rhombohedral Ce-Fe-Co compound Ce<sub>2</sub>Fe<sub>12</sub>Co<sub>5</sub> (space group No. 166) was studied in DFT (r2SCAN), where its minimum Co–Co interatomic distance equals 2.30 Å, its shortest Fe–Co distance equals 2.42 Å and its shortest Ce–Fe distance equals 3.02 Å. orthorhombic KCdICl<sub>2</sub> (space group No. 63) was studied in r2SCAN+rVV10, where its shortest Cd–Cl distance equals 2.44 Å, its shortest K–Cl distance equals 3.12 Å and its shortest Cd–I distance equals 3.16 Å. rhombohedral KCeON (space group No. 160) was studied in DFT (r2SCAN), where its shortest Ce–N distance equals 2.31 Å, its shortest Ce–O distance equals 2.39 Å and its shortest K–O distance equals 2.93 Å. Within r2SCAN+U, MgZn2Fe3O8 (space group R-3m) is found to have a shortest Zn–O distance of 1.96 Å, a shortest Fe–O distance of 1.99 Å and a shortest Mg–O distance of 2.06 Å. Within DFT (r2SCAN), tetragonal Fe-Ir-In compound FeIr<sub>5</sub>In<sub>4</sub> (space group No. 123) is found to have a shortest Fe–Ir distance of 2.60 Å and a shortest Ir–In distance of 2.80 Å. Within r2SCAN+rVV10, orthorhombic Ba<sub>4</sub>SbOTe (space group No. 63) is found to have a shortest Ba–O distance of 2.61 Å, a shortest Ba–Sb distance of 3.40 Å and a shortest Ba–Te distance of 3.66 Å. Sc3Cu6Ga5 (space group Immm) was studied in DFT (r2SCAN), where its shortest Cu–Ga distance equals 2.40 Å and its shortest Sc–Cu distance equals 2.84 Å. Within DFT (r2SCAN), tetragonal Mg-Pd-Pt compound Mg<sub>2</sub>PdPt<sub>9</sub> (space group No. 123) is found to have a shortest Mg–Pt distance of 2.77 Å, a shortest Pd–Pt distance of 2.77 Å and a minimum Pt–Pt interatomic distance of 2.77 Å. orthorhombic magnesium iridium antimonide (MgIrSb) (space group No. 62) was studied in DFT (r2SCAN), where its shortest Ir–Sb distance equals 2.61 Å and its shortest Mg–Ir distance equals 2.92 Å. Ag2PbCl4 (space group C2/m) was studied in r2SCAN+rVV10, where its shortest Ag–Cl distance equals 2.51 Å and its shortest Pb–Cl distance equals 2.89 Å. tetragonal Y-Au-In compound Y<sub>5</sub>Au<sub>2</sub>In (space group No. 140) was studied in DFT (r2SCAN), where its shortest Y–Au distance equals 3.00 Å and its shortest Y–In distance equals 3.32 Å. Ra3P6O6N8 (space group P-3) was studied in DFT (r2SCAN), where its shortest P–O distance equals 1.53 Å, its shortest P–N distance equals 1.60 Å and its shortest Ra–O distance equals 2.80 Å.